Computed values

RaSr7Al12O24Se2 (R3m), (12-32) surface; r2SCAN; specific surface energy: 1.31 J m-2
Sc₃SbSe₂ (C2/c); r2SCAN; particle elongation (Gibbs–Wulff construction): 1; flatness of the minimum-surface-energy crystal shape: 1; average surface energy of the equilibrium crystal shape: 0.467 J m-2; ΔEf (5 nm particle): -1.470 eV atom⁻¹; Wulff shape sphericity Ψ: 0.81
MnRuP (Pnma); r2SCAN; theoretical bandgap energy: 0.00 eV
Tl₂Pt₂O₇ (Fd-3m); r2SCAN; calculated density: 11.44 g cm⁻³; energy relative to competing phases: -155 meV/atom; cohesive energy: 4.07 eV atom⁻¹
Ga2Ti5N3 (R-3m), interstitial O; r2SCAN; binding energy of a single interstitial O atom: 2.67 eV; relaxation volume Ω_rel of an interstitial oxygen atom: 10.5 Å^3; change in the cell's net magnetic moment due to a single oxygen interstitial: 0.00 Bohr magnetons
Ga2SiTe (I-42d); an optimally tuned hybrid with spin-orbit coupling; theoretical bandgap energy: 1.24 eV
Mg₁₃Pt₂ (P-1), compare: mixture; RPBE against the same mixture relaxed again; E_RPBE(compound) − E_RPBE(competing-phase mixture): 35 meV/atom
ordered Mg₀.₇₅Zn₀.₂₅O (P-43m); r2SCAN; shear modulus of elasticity: 48 GPa; modulus of elasticity in tension: 129 GPa